Simulation summary

Q: What does HSE give for substitutional Se on the N site in α-gallium mononitride (charge state +1)?
A: The distance between Se and its 3 nearest Ga neighbours is 2.29 Å, the force constant k of the Se–Ga stretch (3 nearest Ga atoms) is 10.1 eV/Å², the separation between selenium and its 4th closest neighboring gallium atom is 2.33 Å and the Se–Ga stretching force constant for the 4th nearest Ga atom is 8.4 eV/Å².

Q: What does r²SCAN give for substitutional Se on the O site in monoclinic gallium sesquioxide (3-fold O site (2 Ga_oct neighbors), q = 0)?
A: The shortest Se–Ga interatomic distance is 2.28 Å, the Se–Ga stretching force constant for the nearest Ga atom is 11.0 eV/Å², the selenium–gallium separation for the 2nd to 3rd closest neighbouring gallium atoms is 2.36 Å and the bond-stretching force constant between selenium and each of its 2nd to 3rd closest gallium atoms is 8.1 eV/Å².